Computed values

Crystal & Space group & System & Theory & Remark & Result \\
\hline
diamond cubic Si & Fd-3m & Ga on Si's site next to Pt on Si's site, charge 0, spin 1/2, about Cs symmetry, nucleus: Si with 3 Si at 2.34 to 2.36 Å and 1 Pt at 2.35 Å, 2.35 Å from the atom with the most spin & r2SCAN on HSE06 geometries & - & net spin on the atom (in its Voronoi cell) 0.201 electrons \\
O vacancy with added 2 F near the interface of SiO2 on the polar faces of 4H-SiC (model 3) & - & 0.8 Å into the amorphous SiO2 from interface 1, the Si face, (0001), of 4H-SiC against SiO2 & r²SCAN & one site in one model; not checked against measurements & binding energy (positive if bound) relative to 2 free F atoms (charge 0 before and after) 10.37 eV; binding energy (positive if bound) relative to 2 free F atoms (Fermi level at the VBM of 4H-SiC) 10.37 eV; binding energy (positive if bound) relative to 2 free F atoms (Fermi level at mid-gap of 4H-SiC) 10.37 eV; binding energy (positive if bound) relative to 2 free F atoms (Fermi level at the CBM of 4H-SiC) 10.37 eV \\
one Na atom on free-standing pristine graphene, at 2% biaxial tension & - & - & r2SCAN+rVV10 & this method missed its lab check; may not be converged & binding energy (at its deepest site, against the free atom, positive if bound) 1.13 eV; energy relative to the free atom (at the transition state for passing through) 12.07 eV; energy relative to bulk Na (at its deepest site) 0.00 eV; energy relative to bulk Na (at the transition state for passing through) 13.20 eV \\
iridium interstitial in amorphous Sc2O3 & - & charge +3, Fermi level at mid-gap, mean over cells' lowest sites & PBEsol on r2SCAN geometries & not checked against measurements; a learned potential made the glass & solution energy (against bulk Ir) 3.48 eV; solution energy (against a free Ir atom) -4.89 eV \\
surface-hydroxylated anatase TiO2(001) (4.7 OH_t/nm²) & - & C atom (in C5H9N2, which has no bond to the surface; bonded to H and 2 N) of reacted 1,3-dimethylimidazol-2-ylidene (turned into C5H9N2 (with H from the slab, with no bond to the surface)), coverage 0.78 per nm² & r2SCAN ΔSCF on r2SCAN+rVV10 geometries & not checked against measurements; the real surface's full reconstruction is left out; other products may be lower & core-level C 1s binding-energy shift (relative to C bonded to 2 N in gaseous IMe) 3.39 eV; initial-state part of the C 1s shift (relative to C bonded to 2 N in gaseous IMe) 4.31 eV; final-state (screening) part of the C 1s shift (relative to C bonded to 2 N in gaseous IMe) -0.92 eV \\
gas-phase ion-pair formation e⁻ + Zr(OMe)4(PH3) → Zr(OMe)3(PH3)⁺ + OCH3⁻ + e⁻ & - & - & ωB97M-V//ωB97X-D3(BJ) & not checked against measurements & thermochemical threshold energy at 0 K 7.89 eV \\
GaAs & - & Te-Mg pair (Te_As–Mg_Ga), charge 0, atom: Mg with 3 As at 2.51 Å and 1 Te at 2.75 Å, part of the defect & HSE06 ΔSCF on r2SCAN geometries & such values missed their lab check, which had only other elements; one k-point can split like atoms by about 0.3 eV; the frozen core may make Mg's shifts 10 to 20% too large & core-level Mg 2p binding-energy shift (relative to Mg on Ga's site at charge -1) 0.49 eV \\
reduced-density amorphous InGaZnO4 (ρ = 5.53 g cm⁻³) & - & nearest metal to an H on metal at interstitial H (charge -1) & HSE06 ΔSCF on r2SCAN geometries & not checked against measurements; a learned potential made the glass; most sites include a lasting rearrangement of the glass; most sites probably have a lower form & scatter (1σ) of the core-level Ga 2p binding-energy shift (over 8 sites where that is Ga) 0.21 eV \\
H_i defect in amorphous Ga-Zn oxide, cation ratio Ga:Zn = 2:1 & - & 168-atom sample no. 4 & HSE06 (relaxed in HSE06) + transition-state theory with r2SCAN prefactors & a learned potential made the glass; the activation energy is too high, to judge by measurements & log10 of the diffusivity's Arrhenius prefactor in cm²/s (charge +1, 100 to 400 °C) -0.4 \\
TaN & No. 187 & (10-10) cleavage through a layer of substitutional Al on Ta sites, WC-type structure, 2.95 Al per nm² or 1 per 4 primitive cells of the plane, neutral cell, cut between atomic planes 1.70 Å apart, with N outermost on one side and Ta on the other & r²SCAN & r2SCAN probably overstates the clean faces' magnetism & largest atomic magnetic moment (at a rigid opening of 0.45 Å) 0.38 μB; largest atomic magnetic moment (at a rigid opening of 0.5 Å) 0.39 μB; largest atomic magnetic moment (at a rigid opening of 0.65 Å) 0.41 μB; largest atomic magnetic moment (at a rigid opening of 1.4 Å) 0.46 μB; largest atomic magnetic moment (at a rigid opening of 2.2 Å) 0.57 μB; largest atomic magnetic moment (rigidly separated, far apart) 0.48 μB \\
rhombohedral BaTiO3 & No. 160 & Cu atom occupying a Ti lattice site & r²SCAN & the spin is unsure; this charge state isn't settled & local moment on the Cu atom (charge -1, in its PAW sphere) 0.92 μB; local moment on the Cu atom (charge -2, in its PAW sphere) 0.67 μB \\
Si-N bond-breaking step in wet etching of SiCN (modeled by the Si(NH2)3-N(CH3)SiH3 cluster) by liquid water & - & 3 further explicit waters, in pure water, an alternative to the lowest path found, associative path & ωB97M-V/SMD//B3LYP-D4 & this method missed its lab check; ωB97M-V's Si-N barriers are far below those from measured etch rates & Gibbs energy barrier at 25 °C (largest rise from the reactants or any minimum reached first) 88.3 kJ/mol \\
HF(ad) → F(ad) + H(ad) on the Si-terminated tetragonal MoSi2(112) slab pre-dosed with 9.7 F per nm² & - & 1.24 nm² cell & harmonic transition-state theory on RPBE//rev-vdW-DF2 & the surface itself rearranges; may include a further rebuilding of the surface & log10 of the forward rate constant in s⁻¹ (200 °C) 4.8; log10 of the forward rate constant in s⁻¹ (300 °C) 6.0; log10 of the forward rate constant in s⁻¹ (400 °C) 6.9; log10 of the backward rate constant in s⁻¹ (300 °C, per site at unit coverages) 2.2; log10 of the reaction probability per collision from the gas (300 °C, if the layer doesn't block it) -8.2 \\
Mg3CdTe4 & No. 215 & Zn atom occupying a Cd lattice site, an ordered alloy & r2SCAN+rVV10 & - & Bader charge of the Zn atom (defect charge 0) 0.64 e \\
amorphous GaZnO_x (Ga/Zn = 1/2) & - & O atom (bonded to 1 Ga and 2 Zn; 3.92 Å from the defect) at interstitial H (charge -1; as a hydroxyl; nearest metals Zn at 2.2 Å, Zn at 2.4 Å, Zn at 2.5 Å, Zn at 2.6 Å and Zn at 2.7 Å) & r²SCAN & not checked against measurements; a learned potential made the glass; metals trap two of the electrons, and in HSE06 such forms are almost never as stable as charge +1; includes a lasting rearrangement of the glass; without the cell's charged background, about 0.2 eV higher per unit of positive charge; with the core hole its sign may differ & initial-state O 1s binding-energy shift (relative to its element's mean in the defect-free film) -0.13 eV; initial-state O 1s binding-energy shift (relative to the same atom without the defect) -0.04 eV \\
HfSiO4 & No. 141 & Ti-B pair (Ti_Hf–B_Si), in its lowest form at each charge & HSE & not checked against measurements & relaxation volume (charge -1, Fermi level at the valence band top) -11.3 Å³; relaxation volume (charge -1, Fermi level at the conduction band bottom) -15.2 Å³; slope of the formation energy with tensile biaxial strain in the (001) plane (charge -1, Fermi level at the valence band top) 227 meV/%; slope of the formation energy with tensile strain under uniaxial stress along [100] (charge -1, Fermi level at the valence band top, minimum over orientations) 106 meV/%; slope of the formation energy with tensile strain under uniaxial stress along [100] (charge -1, Fermi level at the valence band top, maximum over orientations) 110 meV/% \\